Relaxed structures from a DFT study of the reaction O-H* + CrO2Cl2 → O-CrO2Cl* + HCl (first ligand exchange) on α-cristobalite SiO2(101) with 4.9 single silanols per nm²

They can include metastable forms and reference structures, such as a clean host or a free molecule. Learned potentials proposed many of the starting structures, and made any amorphous part.

A slab (Cl2CrH16O66Si32), relaxed in r2SCAN+rVV10 with the first 40 atoms held:
117
Lattice="12.8567 0 0 -2.0524 12.6918 0 0 0 25" pbc="T T F"
H 7.08 2.814 6
H 3.353 5.987 6
H -0.375 9.16 6
H 8.755 12.333 6
H 1.73 0.184 6.474
H 10.859 3.357 6.474
H 7.132 6.53 6.474
H 3.405 9.703 6.474
O 5.86 1.102 7.332
O 2.133 4.275 7.332
O 11.262 7.448 7.332
O 7.535 10.621 7.332
Si 6.589 2.542 7.355
Si 2.862 5.715 7.355
Si -0.866 8.888 7.355
Si 8.264 12.061 7.355
Si 2.254 0.295 7.843
O 9.267 0.518 7.774
Si 11.383 3.467 7.843
O 5.539 3.691 7.774
Si 7.656 6.64 7.843
O 1.812 6.864 7.774
Si 3.929 9.813 7.843
O 10.941 10.037 7.774
O 0 2.816 7.898
O 9.129 5.989 7.898
O 5.402 9.162 7.898
O 1.675 12.335 7.898
Si 5.232 0.017 8.345
O 2.383 1.84 8.29
Si 1.505 3.19 8.345
O 11.512 5.013 8.29
Si 10.634 6.363 8.345
O 7.785 8.186 8.29
Si 6.907 9.536 8.345
O 4.058 11.358 8.29
O 7.806 2.577 8.414
O 4.078 5.75 8.414
O 0.351 8.923 8.414
O 9.481 12.096 8.414
Si 9.106 1.72 8.854
O 10.408 2.675 8.863
Si 5.377 4.891 8.854
O 6.68 5.847 8.863
Si 1.648 8.064 8.852
O 2.953 9.018 8.864
Si 10.782 11.239 8.851
O -0.775 12.196 8.863
O 5.252 0.668 9.817
O 1.528 3.832 9.823
O 10.659 7.006 9.822
O 6.909 10.159 9.838
O 1.428 7.489 10.344
O 10.602 10.664 10.349
O 8.922 1.152 10.357
O 5.19 4.314 10.352
O 0.073 2.169 11.24
O 9.192 5.343 11.225
O 1.774 11.674 11.233
Si 4.584 0.414 11.257
Si 0.856 3.588 11.264
Si 9.981 6.757 11.258
O 5.475 8.518 11.307
Si 6.263 9.932 11.299
O 3.549 1.608 11.591
O -0.165 4.793 11.596
O 8.963 7.965 11.59
O 5.263 11.151 11.65
Si 9.396 1.37 11.891
Si 5.658 4.52 11.891
Si 1.923 7.683 11.875
Si 11.084 10.873 11.881
O 10.866 0.755 12.145
O 7.134 3.917 12.137
O 3.388 7.044 12.068
O -0.299 10.275 12.132
O 9.518 2.936 12.266
O 5.769 6.083 12.275
O 2.063 9.246 12.257
O -1.67 12.439 12.262
O 5.749 0.46 12.375
Si 12.415 1.128 12.376
O 2.014 3.605 12.394
Si 8.677 4.31 12.371
O 11.136 6.774 12.39
Si 4.913 7.449 12.397
O 7.44 9.949 12.414
Si 1.252 10.635 12.373
Si 3.332 2.731 12.741
Si -0.398 5.913 12.746
Si 8.766 9.081 12.749
O 8.346 0.595 12.847
O 4.609 3.718 12.829
O 0.872 6.909 12.833
O 10.036 10.08 12.822
Si 5.013 12.3 12.769
O -0.214 1.803 13.845
O 8.902 5.013 13.826
O 1.486 11.324 13.831
O 4.99 8.075 13.887
H 0.697 1.778 14.171
O 2.976 2.003 14.155
H 9.806 4.972 14.17
O -0.751 5.187 14.16
O 8.497 8.365 14.182
H 2.391 11.278 14.173
O 4.618 11.659 14.206
H 3.354 1.131 14.314
H -0.372 4.316 14.322
H 8.742 7.438 14.277
H 5.849 8.232 14.295
H 5.18 10.981 14.605
Cl 8.726 11.902 15.28
O 6.44 9.976 15.657
Cr 7.573 10.653 16.508
O 8.464 9.557 17.145
Cl 6.682 11.786 18.041

A slab (Cl2CrH16O66Si32), relaxed in r2SCAN+rVV10 with the first 40 atoms held:
117
Lattice="12.8567 0 0 -2.0524 12.6918 0 0 0 25" pbc="T T F"
H 7.08 2.814 6
H 3.353 5.987 6
H -0.375 9.16 6
H 8.755 12.333 6
H 1.73 0.184 6.474
H 10.859 3.357 6.474
H 7.132 6.53 6.474
H 3.405 9.703 6.474
O 5.86 1.102 7.332
O 2.133 4.275 7.332
O 11.262 7.448 7.332
O 7.535 10.621 7.332
Si 6.589 2.542 7.355
Si 2.862 5.715 7.355
Si -0.866 8.888 7.355
Si 8.264 12.061 7.355
Si 2.254 0.295 7.843
O 9.267 0.518 7.774
Si 11.383 3.467 7.843
O 5.539 3.691 7.774
Si 7.656 6.64 7.843
O 1.812 6.864 7.774
Si 3.929 9.813 7.843
O 10.941 10.037 7.774
O 0 2.816 7.898
O 9.129 5.989 7.898
O 5.402 9.162 7.898
O 1.675 12.335 7.898
Si 5.232 0.017 8.345
O 2.383 1.84 8.29
Si 1.505 3.19 8.345
O 11.512 5.013 8.29
Si 10.634 6.363 8.345
O 7.785 8.186 8.29
Si 6.907 9.536 8.345
O 4.058 11.358 8.29
O 7.806 2.577 8.414
O 4.078 5.75 8.414
O 0.351 8.923 8.414
O 9.481 12.096 8.414
Si 10.779 11.238 8.85
Si 9.101 1.718 8.851
O 10.408 2.669 8.865
Si 5.38 4.893 8.853
O 6.681 5.85 8.862
Si 1.651 8.066 8.855
O 2.953 9.021 8.863
O -0.776 12.194 8.865
O 5.252 0.666 9.82
O 1.526 3.8 9.839
O 10.658 7 9.827
O 6.938 10.181 9.822
O 8.863 1.145 10.341
O 10.584 10.649 10.342
O 5.203 4.328 10.354
O 1.466 7.506 10.36
O 5.469 8.519 11.22
O 1.734 11.709 11.235
Si 4.58 0.431 11.262
O 0.01 2.226 11.31
Si 0.871 3.598 11.298
O 9.227 5.326 11.252
Si 9.996 6.751 11.272
Si 6.258 9.932 11.257
O 3.57 1.64 11.602
O -0.105 4.847 11.608
O 8.972 7.956 11.607
O 5.238 11.137 11.588
Si 9.365 1.328 11.869
Si 5.674 4.547 11.89
Si 1.941 7.73 11.895
Si 11.056 10.88 11.872
O 10.831 0.682 12.036
O 7.145 3.936 12.145
O 3.41 7.116 12.146
O -0.327 10.279 12.123
O -1.688 12.45 12.224
O 9.506 2.889 12.263
O 5.793 6.115 12.263
O 2.06 9.299 12.261
O 5.743 0.432 12.385
Si 12.353 1.111 12.363
O 2.028 3.585 12.427
Si 8.699 4.282 12.384
O 11.153 6.789 12.403
Si 4.959 7.489 12.371
O 7.412 9.939 12.393
Si 1.215 10.668 12.367
Si 8.742 9.089 12.743
Si 5.001 12.25 12.743
O 8.329 0.548 12.84
Si 3.372 2.745 12.778
O 4.612 3.783 12.831
Si -0.367 5.952 12.762
O 10.002 10.101 12.826
O 0.888 6.967 12.857
O 12.527 1.753 13.848
O 8.941 4.957 13.849
O 5.19 8.195 13.825
O 1.417 11.359 13.836
O 4.643 11.509 14.149
H 3.176 1.062 14.229
O 3.217 2.024 14.218
H 9.848 4.908 14.181
O -0.711 5.225 14.178
H 6.091 8.143 14.173
O 8.419 8.382 14.177
H 2.329 11.373 14.162
H 8.802 7.513 14.337
H 4.966 10.609 14.271
H -0.226 4.423 14.398
H -0.055 1.145 14.542
O -0.751 9.324 14.959
O -1.41 11.78 15.161
Cr -1.09 10.469 15.952
Cl 10.067 9.914 17.062
Cl 0.548 10.796 17.234

A slab (Cl2CrH16O66Si32), relaxed in r2SCAN+rVV10 with the first 40 atoms held:
117
Lattice="12.8567 0 0 -2.0524 12.6918 0 0 0 25" pbc="T T F"
H 7.08 2.814 6
H 3.353 5.987 6
H -0.375 9.16 6
H 8.755 12.333 6
H 1.73 0.184 6.474
H 10.859 3.357 6.474
H 7.132 6.53 6.474
H 3.405 9.703 6.474
O 5.86 1.102 7.332
O 2.133 4.275 7.332
O 11.262 7.448 7.332
O 7.535 10.621 7.332
Si 6.589 2.542 7.355
Si 2.862 5.715 7.355
Si -0.866 8.888 7.355
Si 8.264 12.061 7.355
Si 2.254 0.295 7.843
O 9.267 0.518 7.774
Si 11.383 3.467 7.843
O 5.539 3.691 7.774
Si 7.656 6.64 7.843
O 1.812 6.864 7.774
Si 3.929 9.813 7.843
O 10.941 10.037 7.774
O 0 2.816 7.898
O 9.129 5.989 7.898
O 5.402 9.162 7.898
O 1.675 12.335 7.898
Si 5.232 0.017 8.345
O 2.383 1.84 8.29
Si 1.505 3.19 8.345
O 11.512 5.013 8.29
Si 10.634 6.363 8.345
O 7.785 8.186 8.29
Si 6.907 9.536 8.345
O 4.058 11.358 8.29
O 7.806 2.577 8.414
O 4.078 5.75 8.414
O 0.351 8.923 8.414
O 9.481 12.096 8.414
Si 9.107 1.72 8.853
O 10.407 2.677 8.863
Si 5.378 4.891 8.852
O 6.679 5.848 8.863
Si 1.651 8.065 8.854
O 2.952 9.021 8.863
Si 10.781 11.238 8.854
O -0.774 12.194 8.863
O 5.244 0.664 9.82
O 1.522 3.837 9.82
O 10.656 7.005 9.822
O 6.906 10.17 9.831
O 5.186 4.306 10.347
O 8.928 1.154 10.356
O 1.462 7.494 10.355
O 10.592 10.673 10.356
O 0.04 2.191 11.228
O 9.156 5.369 11.231
O 1.715 11.705 11.236
Si 4.551 0.43 11.251
Si 0.832 3.605 11.254
Si 9.96 6.776 11.254
O 5.431 8.543 11.276
Si 6.23 9.952 11.278
O 3.534 1.643 11.569
O -0.18 4.82 11.575
O 8.953 7.999 11.563
O 5.23 11.176 11.611
Si 9.381 1.385 11.896
Si 5.64 4.532 11.886
Si 1.912 7.713 11.898
Si 11.046 10.895 11.897
O 10.847 0.777 12.179
O 7.112 3.931 12.157
O 5.753 6.101 12.236
O 3.378 7.103 12.173
O -0.341 10.291 12.168
O 9.497 2.955 12.255
O 2.026 9.282 12.261
O -1.694 12.465 12.259
O 5.706 0.464 12.381
Si 12.398 1.157 12.383
O 1.987 3.624 12.389
Si 8.657 4.327 12.377
O 11.108 6.787 12.394
Si 4.928 7.479 12.4
O 7.395 9.967 12.404
Si 1.209 10.666 12.384
Si 3.308 2.754 12.73
Si -0.42 5.928 12.737
Si 8.722 9.099 12.732
Si 4.983 12.311 12.743
O 8.309 0.609 12.827
O 4.58 3.748 12.827
O 0.842 6.935 12.832
O 9.984 10.104 12.829
O -0.191 1.873 13.827
O 8.894 5.022 13.833
O 1.459 11.36 13.838
O 5.17 8.112 13.878
H 0.722 1.818 14.146
O 2.956 2.011 14.137
O -0.762 5.182 14.143
O 8.393 8.339 14.136
H 9.797 4.963 14.176
H 6.086 8.114 14.187
H 2.364 11.303 14.175
O 4.605 11.639 14.176
H 3.329 1.134 14.284
H -0.399 4.299 14.278
H 8.74 7.447 14.251
H 5.188 10.969 14.543
O 9.851 12.012 15.114
O 9.984 0.966 15.198
Cr 8.619 12.478 15.939
Cl 7.268 10.856 16.111
Cl 11.304 0.435 17.841

A slab (Cl2CrH16O66Si32), relaxed in r2SCAN+rVV10 with the first 40 atoms held:
117
Lattice="12.8567 0 0 -2.0524 12.6918 0 0 0 25" pbc="T T F"
H 7.08 2.814 6
H 3.353 5.987 6
H -0.375 9.16 6
H 8.755 12.333 6
H 1.73 0.184 6.474
H 10.859 3.357 6.474
H 7.132 6.53 6.474
H 3.405 9.703 6.474
O 5.86 1.102 7.332
O 2.133 4.275 7.332
O 11.262 7.448 7.332
O 7.535 10.621 7.332
Si 6.589 2.542 7.355
Si 2.862 5.715 7.355
Si -0.866 8.888 7.355
Si 8.264 12.061 7.355
Si 2.254 0.294 7.843
O 9.266 0.518 7.774
Si 11.383 3.467 7.843
O 5.539 3.691 7.774
Si 7.656 6.64 7.843
O 1.812 6.864 7.774
Si 3.929 9.813 7.843
O 10.942 10.037 7.774
O 0 2.816 7.898
O 9.129 5.989 7.898
O 5.402 9.162 7.898
O 1.675 12.335 7.898
Si 5.232 0.017 8.345
O 2.383 1.84 8.29
Si 1.505 3.19 8.345
O 11.512 5.013 8.29
Si 10.634 6.363 8.345
O 7.785 8.186 8.29
Si 6.907 9.536 8.345
O 4.058 11.358 8.29
O 7.806 2.577 8.414
O 4.078 5.75 8.414
O 0.351 8.923 8.414
O 9.48 12.096 8.414
Si 9.101 1.718 8.851
O 10.408 2.669 8.865
Si 5.379 4.893 8.853
O 6.68 5.85 8.863
Si 1.651 8.065 8.854
O 2.953 9.02 8.864
Si 10.779 11.239 8.852
O -0.775 12.193 8.865
O 5.252 0.669 9.818
O 1.529 3.801 9.839
O 10.661 6.998 9.827
O 6.937 10.18 9.822
O 8.861 1.146 10.342
O 5.2 4.326 10.353
O 1.462 7.5 10.357
O 10.585 10.667 10.352
O 9.231 5.319 11.248
O 5.475 8.513 11.223
O 1.743 11.697 11.22
Si 4.581 0.424 11.259
O 0.027 2.198 11.29
Si 0.875 3.579 11.295
Si 9.999 6.744 11.271
Si 6.262 9.928 11.259
O 3.564 1.626 11.605
O -0.112 4.819 11.611
O 8.975 7.947 11.606
O 5.241 11.13 11.594
Si 9.365 1.326 11.869
Si 5.673 4.541 11.889
Si 1.94 7.719 11.891
Si 11.053 10.877 11.888
O 10.832 0.682 12.03
O 7.145 3.93 12.138
O 3.41 7.107 12.137
O -0.325 10.279 12.129
O 9.507 2.886 12.267
O 5.793 6.108 12.264
O 2.056 9.287 12.261
O -1.698 12.44 12.28
O 5.744 0.427 12.381
Si 12.35 1.113 12.369
O 2.028 3.569 12.426
Si 8.697 4.279 12.381
O 11.158 6.777 12.402
Si 4.958 7.483 12.37
O 7.42 9.936 12.39
Si 1.221 10.663 12.357
Si 8.742 9.075 12.747
Si 5.002 12.247 12.745
O 8.33 0.545 12.84
Si 3.375 2.735 12.781
O 4.613 3.775 12.83
Si -0.365 5.931 12.759
O 10.009 10.079 12.834
O 0.888 6.951 12.852
O 12.508 1.798 13.835
O 8.932 4.96 13.844
O 5.18 8.187 13.826
O 1.431 11.363 13.819
H 2.346 11.41 14.137
H 3.077 1.071 14.237
O 3.243 2.019 14.225
H 9.833 4.904 14.189
O -0.704 5.211 14.18
H 6.077 8.131 14.182
O 8.403 8.36 14.171
O 4.636 11.514 14.153
H 8.771 7.484 14.328
H 4.968 10.619 14.286
H -0.258 4.38 14.375
H -0.025 1.222 14.538
O -1.069 12.315 15.273
Cl -0.681 9.303 15.412
Cr -0.616 11.213 16.292
Cl 1.289 11.682 17.06
O -1.608 11.211 17.485

A slab (ClCrH15O66Si32), relaxed in r2SCAN+rVV10 with the first 40 atoms held:
115
Lattice="12.8567 0 0 -2.0524 12.6918 0 0 0 25" pbc="T T F"
H 7.08 2.814 6
H 3.353 5.987 6
H -0.375 9.16 6
H 8.755 12.333 6
H 1.73 0.184 6.474
H 10.859 3.357 6.474
H 7.132 6.53 6.474
H 3.405 9.703 6.474
O 5.86 1.102 7.332
O 2.133 4.275 7.332
O 11.262 7.448 7.332
O 7.535 10.621 7.332
Si 6.589 2.542 7.355
Si 2.862 5.715 7.355
Si -0.866 8.888 7.355
Si 8.264 12.061 7.355
Si 2.254 0.295 7.843
O 9.267 0.518 7.774
Si 11.383 3.467 7.843
O 5.539 3.691 7.774
Si 7.656 6.64 7.843
O 1.812 6.864 7.774
Si 3.929 9.813 7.843
O 10.941 10.037 7.774
O 0 2.816 7.898
O 9.129 5.989 7.898
O 5.402 9.162 7.898
O 1.675 12.335 7.898
Si 5.232 0.017 8.345
O 2.383 1.84 8.29
Si 1.505 3.19 8.345
O 11.512 5.013 8.29
Si 10.634 6.363 8.345
O 7.785 8.186 8.29
Si 6.907 9.536 8.345
O 4.058 11.358 8.29
O 7.806 2.577 8.414
O 4.078 5.75 8.414
O 0.351 8.923 8.414
O 9.481 12.096 8.414
Si 9.109 1.722 8.848
O 10.409 2.678 8.863
Si 5.378 4.891 8.853
O 6.679 5.849 8.862
Si 1.649 8.064 8.854
O 2.951 9.021 8.865
Si 10.776 11.237 8.85
O -0.773 12.188 8.866
O 5.234 0.636 9.837
O 1.541 3.839 9.818
O 10.675 7.017 9.816
O 6.907 10.169 9.832
O 5.202 4.301 10.347
O 1.452 7.485 10.349
O 10.539 10.662 10.339
O 8.949 1.153 10.353
O 0.162 2.123 11.232
O 9.211 5.348 11.201
Si 4.596 0.412 11.301
Si 0.893 3.568 11.265
Si 10.005 6.759 11.254
O 5.48 8.53 11.305
Si 6.286 9.93 11.3
O 1.768 11.685 11.326
O -0.164 4.742 11.604
O 8.987 7.96 11.598
O 3.595 1.623 11.659
O 5.29 11.154 11.67
Si 9.471 1.392 11.868
Si 5.699 4.523 11.874
Si 1.943 7.658 11.883
Si 11.076 10.828 11.857
O -0.315 10.171 11.981
O 10.93 0.763 12.12
O 7.173 3.906 12.11
O 3.417 7.042 12.085
O 9.581 2.956 12.238
O 5.819 6.091 12.226
Si 8.712 4.313 12.349
O 2.051 9.217 12.299
O -1.626 12.384 12.26
O 5.8 0.454 12.39
Si 12.488 1.092 12.373
O 2.054 3.624 12.386
O 11.164 6.753 12.381
Si 4.949 7.443 12.394
O 7.47 9.954 12.397
Si 1.198 10.585 12.371
Si -0.383 5.875 12.743
Si 5.095 12.342 12.737
O 8.412 0.634 12.832
Si 3.372 2.775 12.785
O 4.661 3.749 12.842
O 0.899 6.856 12.828
Si 8.773 9.068 12.761
O 10.055 10.053 12.844
O -0.136 1.773 13.833
O 8.929 5.012 13.807
O 1.323 11.272 13.834
O 5.074 8.041 13.891
H 0.768 1.73 14.18
O 2.998 2.133 14.225
H 9.83 4.966 14.157
O -0.747 5.164 14.162
H 5.958 8.194 14.242
O 8.441 8.338 14.174
O 4.897 11.676 14.235
H -0.36 4.3 14.339
H 8.716 7.42 14.276
H 1.452 10.72 14.61
H 3.634 1.552 14.664
O 5.163 0.595 15.441
Cr 4.023 12.033 15.67
O 3.137 10.809 16.07
Cl 5.375 12.452 17.235

A slab (ClCrH15O66Si32), relaxed in r2SCAN+rVV10 with the first 40 atoms held:
115
Lattice="12.8567 0 0 -2.0524 12.6918 0 0 0 25" pbc="T T F"
H 7.08 2.814 6
H 3.353 5.987 6
H -0.375 9.16 6
H 8.755 12.333 6
H 1.73 0.184 6.474
H 10.859 3.357 6.474
H 7.132 6.53 6.474
H 3.405 9.703 6.474
O 5.86 1.102 7.332
O 2.133 4.275 7.332
O 11.262 7.448 7.332
O 7.535 10.621 7.332
Si 6.589 2.542 7.355
Si 2.862 5.715 7.355
Si -0.866 8.888 7.355
Si 8.264 12.061 7.355
Si 2.254 0.295 7.843
O 9.267 0.518 7.774
Si 11.383 3.467 7.843
O 5.539 3.691 7.774
Si 7.656 6.64 7.843
O 1.812 6.864 7.774
Si 3.929 9.813 7.843
O 10.941 10.037 7.774
O 0 2.816 7.898
O 9.129 5.989 7.898
O 5.402 9.162 7.898
O 1.675 12.335 7.898
Si 5.232 0.017 8.345
O 2.383 1.84 8.29
Si 1.505 3.19 8.345
O 11.512 5.013 8.29
Si 10.634 6.363 8.345
O 7.785 8.186 8.29
Si 6.907 9.536 8.345
O 4.058 11.358 8.29
O 7.806 2.577 8.414
O 4.078 5.75 8.414
O 0.351 8.923 8.414
O 9.481 12.096 8.414
Si 9.105 1.72 8.85
Si 10.776 11.238 8.849
O 10.409 2.673 8.863
Si 5.381 4.894 8.851
O 6.681 5.85 8.862
Si 1.65 8.064 8.85
O 2.949 9.023 8.865
O -0.773 12.187 8.867
O 5.233 0.621 9.847
O 1.534 3.813 9.831
O 10.677 7.014 9.818
O 6.935 10.189 9.818
O 8.894 1.15 10.343
O 1.461 7.476 10.344
O 10.547 10.657 10.339
O 5.211 4.327 10.353
O 9.263 5.318 11.218
O 5.468 8.53 11.21
Si 4.621 0.429 11.327
O 0.11 2.15 11.284
Si 0.893 3.567 11.288
Si 10.02 6.747 11.262
Si 6.268 9.938 11.26
O 1.725 11.728 11.355
O -0.131 4.773 11.614
O 8.983 7.933 11.604
O 5.259 11.143 11.614
O 3.64 1.659 11.68
Si 9.418 1.343 11.863
Si 5.722 4.562 11.873
Si 1.954 7.668 11.874
Si 11.038 10.835 11.868
O 10.886 0.698 12.028
O -0.347 10.182 12.038
O 7.187 3.935 12.109
O 3.432 7.074 12.102
O 5.845 6.132 12.233
O 2.057 9.244 12.241
O 9.565 2.905 12.252
Si 4.971 7.484 12.35
Si 1.177 10.582 12.34
O -1.658 12.389 12.273
O 5.793 0.405 12.435
Si 12.415 1.08 12.373
O 2.061 3.612 12.401
Si 8.738 4.286 12.36
O 11.182 6.772 12.388
O 7.432 9.923 12.38
O 8.379 0.587 12.835
Si 3.408 2.812 12.802
O 4.674 3.816 12.846
Si -0.362 5.9 12.755
O 0.915 6.893 12.838
Si 8.74 9.052 12.751
O 10.014 10.049 12.839
Si 5.08 12.25 12.791
O -0.272 1.746 13.844
O 8.958 4.981 13.819
O 5.148 8.18 13.812
O 1.361 11.127 13.882
H 9.854 4.921 14.178
O -0.717 5.194 14.177
H 6.044 8.184 14.175
O 8.39 8.33 14.165
O 4.932 11.545 14.235
O 3.116 2.195 14.266
H 8.73 7.439 14.306
H 4.812 10.59 14.263
H -0.277 4.363 14.385
H 0.279 1.264 14.473
H 3.829 1.854 14.812
O -0.671 12.353 15.182
Cr 0.731 11.681 15.377
O 3.775 0.019 16.008
Cl 0.51 10.042 16.688

A slab (ClCrH15O66Si32), relaxed in r2SCAN+rVV10 with the first 40 atoms held:
115
Lattice="12.8567 0 0 -2.0524 12.6918 0 0 0 25" pbc="T T F"
H 7.08 2.814 6
H 3.353 5.987 6
H -0.375 9.16 6
H 8.755 12.333 6
H 1.73 0.184 6.474
H 10.859 3.357 6.474
H 7.132 6.53 6.474
H 3.405 9.703 6.474
O 5.86 1.102 7.332
O 2.133 4.275 7.332
O 11.262 7.448 7.332
O 7.535 10.621 7.332
Si 6.589 2.542 7.355
Si 2.862 5.715 7.355
Si -0.866 8.888 7.355
Si 8.264 12.061 7.355
Si 2.254 0.294 7.843
O 9.266 0.518 7.774
Si 11.383 3.467 7.843
O 5.539 3.691 7.774
Si 7.656 6.64 7.843
O 1.812 6.864 7.774
Si 3.929 9.813 7.843
O 10.942 10.037 7.774
O 0 2.816 7.898
O 9.129 5.989 7.898
O 5.402 9.162 7.898
O 1.675 12.335 7.898
Si 5.232 0.017 8.345
O 2.383 1.84 8.29
Si 1.505 3.19 8.345
O 11.512 5.013 8.29
Si 10.634 6.363 8.345
O 7.785 8.186 8.29
Si 6.907 9.536 8.345
O 4.058 11.358 8.29
O 7.806 2.577 8.414
O 4.078 5.75 8.414
O 0.351 8.923 8.414
O 9.48 12.096 8.414
Si 9.109 1.721 8.848
Si 10.776 11.237 8.849
O 10.409 2.678 8.863
Si 5.378 4.892 8.853
O 6.679 5.849 8.863
Si 1.649 8.064 8.853
O 2.952 9.021 8.865
O -0.774 12.187 8.866
O 5.244 0.637 9.837
O 1.539 3.831 9.824
O 10.673 7.017 9.816
O 6.905 10.172 9.831
O 8.948 1.146 10.349
O 5.202 4.303 10.346
O 1.454 7.487 10.349
O 10.532 10.654 10.333
O 0.153 2.126 11.246
O 9.218 5.346 11.208
Si 4.602 0.409 11.298
Si 0.896 3.565 11.274
Si 10.008 6.758 11.256
O 5.495 8.522 11.305
Si 6.29 9.928 11.3
O 1.772 11.683 11.308
O -0.149 4.747 11.618
O 8.989 7.957 11.605
O 3.598 1.619 11.652
O 5.283 11.141 11.679
Si 11.078 10.821 11.847
Si 9.471 1.384 11.864
Si 5.704 4.518 11.873
Si 1.95 7.664 11.881
O -0.312 10.161 11.959
O 10.927 0.746 12.115
O 7.179 3.901 12.103
O 3.424 7.046 12.082
O 9.588 2.949 12.229
O 5.822 6.085 12.233
O -1.62 12.378 12.243
Si 8.718 4.304 12.349
O 2.059 9.224 12.293
O 5.796 0.444 12.397
Si 12.484 1.079 12.374
O 2.059 3.611 12.396
O 11.17 6.757 12.381
Si 4.957 7.439 12.394
O 7.478 9.961 12.393
Si 1.196 10.587 12.351
Si -0.374 5.887 12.749
Si 5.094 12.333 12.742
O 8.406 0.634 12.824
Si 3.381 2.763 12.785
O 4.667 3.741 12.839
O 0.908 6.869 12.831
Si 8.776 9.072 12.762
O 10.064 10.049 12.842
O -0.144 1.735 13.845
O 8.931 4.991 13.811
O 1.309 11.289 13.809
O 5.079 8.041 13.892
H 0.755 1.682 14.197
O 3.028 2.113 14.227
H 9.828 4.935 14.169
O -0.743 5.198 14.177
H 5.965 8.186 14.244
O 8.432 8.355 14.179
O 4.928 11.674 14.242
H 8.744 7.453 14.311
H -0.293 4.38 14.412
H 3.665 1.52 14.648
H 1.329 10.733 14.593
O 5.125 0.441 15.555
Cr 4.095 11.956 15.718
Cl 3.069 10.199 16.342
O 5.119 12.326 16.829

A slab (ClCrH15O66Si32), relaxed in r2SCAN+rVV10 with the first 40 atoms held:
115
Lattice="12.8567 0 0 -2.0524 12.6918 0 0 0 25" pbc="T T F"
H 7.08 2.814 6
H 3.353 5.987 6
H -0.375 9.16 6
H 8.755 12.333 6
H 1.73 0.184 6.474
H 10.859 3.357 6.474
H 7.132 6.53 6.474
H 3.405 9.703 6.474
O 5.86 1.102 7.332
O 2.133 4.275 7.332
O 11.262 7.448 7.332
O 7.535 10.621 7.332
Si 6.589 2.542 7.355
Si 2.862 5.715 7.355
Si -0.866 8.888 7.355
Si 8.264 12.061 7.355
Si 2.254 0.294 7.843
O 9.266 0.518 7.774
Si 11.383 3.467 7.843
O 5.539 3.691 7.774
Si 7.656 6.64 7.843
O 1.812 6.864 7.774
Si 3.929 9.813 7.843
O 10.942 10.037 7.774
O 0 2.816 7.898
O 9.129 5.989 7.898
O 5.402 9.162 7.898
O 1.675 12.335 7.898
Si 5.232 0.017 8.345
O 2.383 1.84 8.29
Si 1.505 3.19 8.345
O 11.512 5.013 8.29
Si 10.634 6.363 8.345
O 7.785 8.186 8.29
Si 6.907 9.536 8.345
O 4.058 11.358 8.29
O 7.806 2.577 8.414
O 4.078 5.75 8.414
O 0.351 8.923 8.414
O 9.48 12.096 8.414
Si 10.775 11.239 8.844
Si 9.108 1.719 8.852
O 10.408 2.676 8.863
Si 5.377 4.893 8.854
O 6.68 5.847 8.864
Si 1.648 8.064 8.851
O 2.951 9.021 8.866
O -0.771 12.186 8.867
O 5.259 0.631 9.843
O 1.547 3.831 9.823
O 10.645 7.006 9.826
O 6.947 10.163 9.827
O 8.94 1.131 10.347
O 10.53 10.663 10.329
O 5.182 4.326 10.354
O 1.438 7.499 10.351
O 0.146 2.115 11.22
Si 4.65 0.379 11.313
Si 0.901 3.547 11.268
O 9.252 5.334 11.28
Si 10.021 6.757 11.294
O 5.507 8.503 11.274
Si 6.315 9.906 11.283
O 1.827 11.639 11.293
O -0.136 4.729 11.626
O 5.296 11.118 11.611
O 3.623 1.562 11.69
O 9.007 7.952 11.67
Si 11.08 10.837 11.835
Si 9.458 1.348 11.868
Si 5.706 4.51 11.878
Si 1.962 7.633 11.875
O -0.308 10.16 11.924
O 3.443 7.028 12.025
O 10.928 0.718 12.093
O 7.175 3.873 12.052
O 9.574 2.911 12.237
O -1.592 12.391 12.238
O 5.819 6.067 12.293
O 2.073 9.197 12.319
Si 1.201 10.544 12.292
O 5.817 0.373 12.433
Si 12.477 1.077 12.354
O 2.067 3.56 12.388
Si 8.706 4.268 12.377
O 11.22 6.766 12.378
Si 4.97 7.435 12.374
O 7.478 9.926 12.397
O 8.413 0.577 12.832
Si 3.395 2.735 12.791
O 4.677 3.715 12.841
Si -0.353 5.866 12.762
O 0.945 6.834 12.839
Si 8.805 9.093 12.812
O 10.083 10.083 12.844
Si 5.122 12.237 12.761
O -0.168 1.75 13.822
O 1.205 11.231 13.792
O 8.802 4.881 13.87
O 5.181 8.03 13.869
H 4.911 8.933 14.07
O 4.974 11.393 14.143
H 0.724 1.701 14.191
O 3.041 2.109 14.248
H 9.674 5.098 14.22
O -0.702 5.172 14.187
H -0.386 4.275 14.338
O 8.662 8.481 14.296
H 7.843 8.022 14.507
H 3.71 1.603 14.724
H 4.891 11.858 14.979
Cr 1.789 11.35 15.394
O 2.613 12.685 15.559
O 2.699 10.137 15.743
Cl 0.151 11.394 16.722
